[HSE] InGaNAs (space group Pmm2): density of states within about 0.4 eV of the Fermi level = 0.077 states/eV per atom
[MS-PBEl] orthorhombic Ni5 Si1 (space group Pmmn), ferromagnetic configuration: density of states within about 0.4 eV of the Fermi level = 0.847 states/eV per atom, spin polarisation near the Fermi level = -35.29 %, largest spin moment on one atom = 0.433 μB
[HSE] monoclinic Au4 Ge4 La3 Y1 (space group C2/m): density of states within about 0.4 eV of the Fermi level = 0.356 states/eV per atom
[r²SCAN] Ga4AlBN4Sb2 (space group Cm): density of states within about 0.4 eV of the Fermi level = 0.143 states/eV per atom
[LDA] orthorhombic Ir1 Nb2 O8 Ru1 (space group Imm2), +0.5% equibiaxial strain in (001): density of states within about 0.4 eV of the Fermi level = 0.349 states/eV per atom, spin polarisation near the Fermi level = -7.32 %, largest spin moment on one atom = 0.281 μB, energy relative to the unstrained cell = 0.652 meV/atom, mean in-plane stress, positive in tension = 2.035 GPa
[r2SCAN+rVV10] rhombohedral C1 Ge5 Si8 (space group R3m), -1% equibiaxial strain in (0001): density of states within about 0.4 eV of the Fermi level = 0.060 states/eV per atom
[rev-vdW-DF2] Ta3Mn8Zn (space group P3m1): density of states within about 0.4 eV of the Fermi level = 1.172 states/eV per atom, spin polarisation near the Fermi level = 0.81 %, largest spin moment on one atom = 0.378 μB
[r2SCAN-L] monoclinic Al4 Co1 Nb4 Pt3 (space group Pm), ε_[010] = -2.4%, uniaxial: density of states within about 0.4 eV of the Fermi level = 0.597 states/eV per atom
[AM05] orthorhombic Au1 In2 (space group Pnma), +1.6% equibiaxial strain in (100): density of states within about 0.4 eV of the Fermi level = 0.396 states/eV per atom
[r²SCAN] Ti2O3 (space group Ia-3): density of states within about 0.4 eV of the Fermi level = 0.576 states/eV per atom, spin polarisation near the Fermi level = 91.78 %, shear modulus (Hill average) = 63.28 GPa, Young's modulus (Hill average) = 172.0 GPa, elastic constant C11 = 290.9 GPa, elastic constant C12 = 158.6 GPa [lab value: Ti2O3 (R-3c): shear modulus 94.5 GPa]
[r²SCAN] Nb2MoO6 (space group P3): density of states within about 0.4 eV of the Fermi level = 0.530 states/eV per atom, energy relative to the P-31m order with 67% unlike pairs = -57.89 meV/atom
[LDA] tetragonal Fe1 Ga1 Mn1 W1 (space group P4222), 15 GPa: density of states within about 0.4 eV of the Fermi level = 0.564 states/eV per atom
[LDA+SOC] tetragonal Au1 Cu1 Li8 (space group I41/a), -0.5% equibiaxial strain in (001): density of states within about 0.4 eV of the Fermi level = 0.353 states/eV per atom, energy relative to the unstrained cell = 0.065 meV/atom, mean in-plane stress, positive in tension = -0.223 GPa
[HSE] monoclinic Mn1 Pd8 Pt2 (space group C2/m), without spin polarization: density of states within about 0.4 eV of the Fermi level = 0.830 states/eV per atom
[HSE] La6GdSe8 (space group Fm-3m), -3.6% biaxial strain in the (001) plane: density of states within about 0.4 eV of the Fermi level = 0.377 states/eV per atom, spin polarisation near the Fermi level = 8.19 %, largest spin moment on one atom = 7.124 μB, energy relative to the unstrained cell = 44.73 meV/atom, mean in-plane stress, positive in tension = -7.489 GPa
[GGA-PBEsol] hexagonal Bi1 P2 Sc3 (space group P63/mmc): density of states within about 0.4 eV of the Fermi level = 0.403 states/eV per atom